Computed values

## Ca3Sb2As4 (C2/m)
r²SCAN+rVV10 results
net magnetic moment μ: 0.00 μB per atom

## ScHfSi (I4/mmm)
r²SCAN results
average volume per atom: 18.9 Å3/atom

## Co3RhSi2 (R-3m)
r²SCAN results
remark: the magnetic order is undecided
maximum local magnetic moment: 1.76 Bohr magnetons
net magnetization: 0.62 T
absolute value of the spin polarization at E_F: 36 %
energy of the lowest non-ferromagnetic order relative to the ferromagnetic state: 0.0 meV per magnetic atom

## GeTeSe (Pbcn)
r²SCAN+rVV10 results
net magnetic moment μ: 0.00 μB per atom

## BN (Amm2)
r²SCAN results
ρ_calc: 1.55 g/cm^3
energy above the lowest-energy combination of other phases: 99 meV per atom
cohesion energy: 6.77 eV atom⁻¹
measured: BN (phase not stated): density = 2.25 g/cm³ (ceramic, 0 to 5% porosity); BN (zincblende, F-43m): cohesive energy = 6.8 eV per atom

## ordered Cs0.5Li0.5Cl (P4/nmm)
r²SCAN0 results
net magnetic moment μ: 0.00 μB per atom

## BaSr5As3 (Cm)
r²SCAN results
remark: the magnetic order is undecided
maximum local magnetic moment: 0.07 Bohr magnetons
net magnetization: 0.07 T
absolute value of the spin polarization at E_F: 40 %

## Be6SiC4 (R3m)
HSE results
calculated band-gap energy: 1.05 eV

## SiSeBr2 (Pna21)
r²SCAN results
formation energy per atom: -0.76 eV atom⁻¹

## NiAl2GeO6 (R3), along: 0 0 1
r²SCAN+U results
σ_ideal (tension ∥ c): 50.3 GPa
elongation at peak tensile stress: 16 %

## Nb6Mn6ZnGaSi4 (P-62m)
r²SCAN results
maximum local magnetic moment: 3.29 Bohr magnetons
net magnetization: 0.74 T
absolute value of the spin polarization at E_F: 51 %
energy of the lowest non-ferromagnetic order relative to the ferromagnetic state: 22 meV per magnetic atom

## Cr2GeO5 (P-3m1)
r²SCAN+U results
net magnetic moment μ: 0.00 μB per atom